First-principles data

amorphous Ga-Zn oxide (Ga:Zn = 1:2), Zn atom (bonded to 5 O at 1.99 to 2.13 Å), defect-free, quenched sample 1
functional: HSE06 on r²SCAN geometries
remark: such values missed their lab check; a learned potential made the glass
C_Q (e²qQ/h) of ⁶⁷Zn: 14.0 MHz

In-Zn-O in the amorphous phase (In:Zn at. ratio 1:1), Zn atom (bonded to 5 O; 3.86 Å from the defect) at interstitial H (charge -1; as H on metal; nearest metals Zn at 1.7 Å, Zn at 1.8 Å, In at 2.2 Å, Zn at 3.3 Å and Zn at 3.3 Å)
functional: HSE06 on r²SCAN geometries
remark: such values missed their lab check; a learned potential made the glass; usually not the lowest form at this charge; includes a lasting rearrangement of the glass
C_Q (e²qQ/h) of ⁶⁷Zn: -18.5 MHz

amorphous indium gallium zinc oxide with an atomic ratio of In:Ga:Zn = 2:1:1, Zn atom (bonded to 4 O; 3.88 Å from the defect) at an O vacancy holding one H (charge -1; as H on metal; the missing O was bonded to 2 In and 1 Ga; nearest metals Ga at 1.5 Å, In at 1.7 Å, In at 2.3 Å, Ga at 3.8 Å and In at 3.9 Å)
functional: r²SCAN
remark: such values missed their lab check; a learned potential made the glass; metals trap two of the electrons, and in HSE06 such forms are almost never as stable as charge +1
C_Q (e²qQ/h) of ⁶⁷Zn: 15.1 MHz
EFG asymmetry parameter η: 0.87

amorphous InGaZnO4, Zn atom (bonded to 5 O; 3.44 Å from the defect) at an O vacancy (charge 0; the missing O was bonded to 2 In and 1 Zn; nearest metals In at 1.8 Å, In at 1.8 Å, Zn at 2.9 Å, Zn at 3.4 Å and Ga at 3.6 Å)
functional: r²SCAN
remark: such values missed their lab check; a learned potential made the glass
C_Q (e²qQ/h) of ⁶⁷Zn: 34.3 MHz
EFG asymmetry parameter η: 0.73

amorphous In-Ga-Zn oxide (In:Ga:Zn = 2:2:1), Zn atom (bonded to 4 O at 1.94 to 2.07 Å), defect-free, quenched sample 4
functional: LAK on r²SCAN geometries
remark: such values missed their lab check; a learned potential made the glass
C_Q (e²qQ/h) of ⁶⁷Zn: 15.1 MHz

amorphous Ga-Zn oxide (Ga:Zn = 1:1), Zn atom (bonded to 5 O; 2.44 Å from the defect) at interstitial H (charge +1; as a hydroxyl; nearest metals Ga at 2.2 Å, Zn at 2.4 Å, Zn at 2.5 Å, Zn at 2.6 Å and Ga at 2.7 Å)
functional: HSE06 on r²SCAN geometries
remark: such values missed their lab check; a learned potential made the glass
C_Q (e²qQ/h) of ⁶⁷Zn: 12.4 MHz

amorphous indium gallium zinc oxide with an atomic ratio of In:Ga:Zn = 4:2:3, Zn atom (bonded to 5 O; 3.94 Å from the defect) at an O vacancy holding one H (charge -1; as H on metal; the missing O was bonded to 1 In, 1 Ga and 2 Zn; nearest metals Zn at 1.6 Å, In at 2.0 Å, In at 2.2 Å, Zn at 2.3 Å and Ga at 3.0 Å)
functional: LAK on r²SCAN geometries
remark: such values missed their lab check; a learned potential made the glass; it may ionize in a larger cell; metals trap two of the electrons, and in HSE06 such forms are almost never as stable as charge +1
C_Q (e²qQ/h) of ⁶⁷Zn: 13.9 MHz

In-Zn-O in the amorphous phase (In:Zn at. ratio 1:3), Zn atom (bonded to 5 O; 3.91 Å from the defect) at interstitial H (charge +1; as a hydroxyl; nearest metals Zn at 2.1 Å, Zn at 2.4 Å, In at 2.6 Å, In at 2.7 Å and Zn at 2.7 Å)
functional: HSE06 on r²SCAN geometries
remark: such values missed their lab check; a learned potential made the glass; includes a lasting rearrangement of the glass
C_Q (e²qQ/h) of ⁶⁷Zn: -22.0 MHz

amorphous indium gallium zinc oxide with an atomic ratio of In:Ga:Zn = 1:1:2, Zn atom (bonded to 4 O; 3.94 Å from the defect) at interstitial H (charge -1; as a hydroxyl; nearest metals In at 2.5 Å, In at 2.6 Å, In at 2.8 Å, Zn at 2.8 Å and Ga at 3.0 Å)
functional: r²SCAN
remark: such values missed their lab check; a learned potential made the glass; metals trap two of the electrons, and in HSE06 such forms are almost never as stable as charge +1; includes a lasting rearrangement of the glass
C_Q (e²qQ/h) of ⁶⁷Zn: 27.7 MHz
EFG asymmetry parameter η: 0.36

amorphous indium gallium zinc oxide with an atomic ratio of In:Ga:Zn = 1:3:6, Zn atom (bonded to 4 O; 2.79 Å from the defect) at interstitial H (charge -1; as H on metal; nearest metals Zn at 1.7 Å, In at 1.9 Å, Zn at 2.8 Å, Zn at 2.9 Å and Zn at 3.2 Å)
functional: LAK on r²SCAN geometries
remark: such values missed their lab check; a learned potential made the glass; usually not the lowest form at this charge
C_Q (e²qQ/h) of ⁶⁷Zn: -19.0 MHz

amorphous In-Ga-Zn oxide (In:Ga:Zn = 1:2:1), Zn atom (bonded to 4 O; to 5 O without the defect; 2.60 Å from the defect) at interstitial H (charge -1; as a hydroxyl; nearest metals Ga at 2.3 Å, In at 2.4 Å, Ga at 2.6 Å, Zn at 2.6 Å and In at 2.6 Å)
functional: HSE06 on r²SCAN geometries
remark: such values missed their lab check; a learned potential made the glass; metals trap two of the electrons, and in HSE06 such forms are almost never as stable as charge +1; includes a lasting rearrangement of the glass
C_Q (e²qQ/h) of ⁶⁷Zn: 30.4 MHz

amorphous In-Ga-Zn oxide (In:Ga:Zn = 3:1:2), Zn atom (bonded to 4 O; 3.59 Å from the defect) at an O vacancy holding one H (charge -1; as H on metal; the missing O was bonded to 3 In; nearest metals In at 1.5 Å, In at 2.2 Å, Ga at 2.5 Å, In at 2.7 Å and In at 3.5 Å)
functional: HSE06 on r²SCAN geometries
remark: such values missed their lab check; a learned potential made the glass; it may ionize in a larger cell; metals trap two of the electrons, and in HSE06 such forms are almost never as stable as charge +1; includes a lasting rearrangement of the glass
C_Q (e²qQ/h) of ⁶⁷Zn: 15.1 MHz

amorphous In-Ga-Zn oxide (In:Ga:Zn = 5:1:3), Zn atom (bonded to 4 O; to 5 O without the defect; 2.24 Å from the defect) at an O vacancy (charge 0; the missing O was bonded to 2 In and 1 Zn; nearest metals In at 1.4 Å, In at 2.1 Å, Zn at 2.2 Å, In at 3.2 Å and Zn at 3.3 Å)
functional: r²SCAN
remark: such values missed their lab check; a learned potential made the glass
C_Q (e²qQ/h) of ⁶⁷Zn: -25.6 MHz
EFG asymmetry parameter η: 0.51

In-Zn-O in the amorphous phase (In:Zn at. ratio 1:5), Zn atom (bonded to 4 O; 3.61 Å from the defect) at interstitial H (charge -1; as a hydroxyl; nearest metals Zn at 2.3 Å, Zn at 2.4 Å, Zn at 2.4 Å, Zn at 2.5 Å and In at 2.8 Å)
functional: HSE06 on r²SCAN geometries
remark: such values missed their lab check; a learned potential made the glass; it may ionize in a larger cell; metals trap two of the electrons, and in HSE06 such forms are almost never as stable as charge +1
C_Q (e²qQ/h) of ⁶⁷Zn: 25.8 MHz

amorphous indium gallium zinc oxide with an atomic ratio of In:Ga:Zn = 3:1:1, Zn atom (bonded to 4 O; 2.50 Å from the defect) at an O vacancy holding two H (charge 0; as two H on metals; the missing O was bonded to 3 In and 1 Ga; nearest metals Ga at 1.8 Å, In at 2.3 Å, In at 2.7 Å, In at 2.7 Å and In at 3.4 Å)
functional: r²SCAN
remark: such values missed their lab check; a learned potential made the glass
C_Q (e²qQ/h) of ⁶⁷Zn: -27.0 MHz
EFG asymmetry parameter η: 0.41

amorphous indium gallium zinc oxide with an atomic ratio of In:Ga:Zn = 1:1:4, Zn atom (bonded to 4 O; to 5 O without the defect; 2.39 Å from the defect) at an O vacancy (charge +2; the missing O was bonded to 2 In and 2 Zn; nearest metals Zn at 2.4 Å, In at 2.4 Å, In at 2.4 Å, Zn at 2.9 Å and Zn at 3.4 Å)
functional: HSE06 on r²SCAN geometries
remark: such values missed their lab check; a learned potential made the glass
C_Q (e²qQ/h) of ⁶⁷Zn: 15.4 MHz